Computed values

According to r2SCAN+rVV10, Ba$_{3}$AsN (P6$_{3}$/mmc, hexagonal) has a heat of formation of -1.07 eV/atom. According to r2SCAN, Mn$_{2}$FeH$_{2}$ (I4/mmm, tetragonal) has a heat of formation of 0.06 eV/atom. At the PBEsol level, Sr$_{2}$Pd$_{2}$GeP (P$\bar{6}$m2, hexagonal) shows a heat of formation of -0.86 eV/atom. According to r2SCAN, MnBe$_{2}$ (P6$_{3}$/mmc, hexagonal) has a heat of formation of -0.23 eV/atom. At the optB86b-vdW level, AgMgInBr6 (P312) shows a heat of formation of -0.95 eV/atom. At the r2SCAN+rVV10 level, Bi(BF$_{4}$)F$_{2}$ (P2$_{1}$, monoclinic) shows a heat of formation of -2.87 eV/atom. At the r2SCAN level, BiPaO$_{4}$ (Pnna, orthorhombic) shows a heat of formation of -2.79 eV/atom. According to r2SCAN+rVV10, Sn3S4 (R-3m) has a heat of formation of -0.44 eV/atom. At the r2SCAN+rVV10 level, Ca$_{3}$SbP (Pm$\bar{3}$m, cubic) shows a heat of formation of -1.17 eV/atom. According to r2SCAN+rVV10, KAuTe (Pmma) has a heat of formation of -0.69 eV/atom. According to r2SCAN, YNiAl (P$\bar{6}$2m, hexagonal) has a heat of formation of -0.59 eV/atom. According to HSE06, InAlO$_{2}$ (P2$_{1}$3, cubic) has a heat of formation of -2.09 eV/atom. At the HSE06 level, PdSiS$_{3}$ (Pmma, orthorhombic) shows a heat of formation of -0.66 eV/atom. At the r2SCAN+rVV10 level, Li2BaCd2Ge2 (R-3m) shows a heat of formation of -0.42 eV/atom. According to r2SCAN+rVV10, Ba$_{2}$CdSe$_{3}$ (Pnma, orthorhombic) has a heat of formation of -1.87 eV/atom. According to r2SCAN, CuGePS (Pca2$_{1}$, orthorhombic) has a heat of formation of -0.29 eV/atom. At the r2SCAN level, NaMg$_{2}$Pd$_{2}$Pt (P$\bar{3}$m1, trigonal) shows a heat of formation of -0.52 eV/atom. According to r2SCAN+rVV10, SrCoB (P4/nmm, tetragonal) has a heat of formation of -0.22 eV/atom. At the PBEsol level, RbNa2AlH6 (R3) shows a heat of formation of -0.21 eV/atom. According to r2SCAN, Cs$_{2}$TiO$_{3}$ (Cmce, orthorhombic) has a heat of formation of -2.62 eV/atom. At the r2SCAN+rVV10 level, KCuP (P63/mmc) shows a heat of formation of -0.31 eV/atom. According to r2SCAN, Mg$_{2}$RuRh (Pmmn, orthorhombic) has a heat of formation of -0.07 eV/atom. According to r2SCAN, Sr2Ge (Fm-3m) has a heat of formation of -0.64 eV/atom. According to r2SCAN, AgRhS$_{2}$ (R3m, rhombohedral) has a heat of formation of -0.43 eV/atom.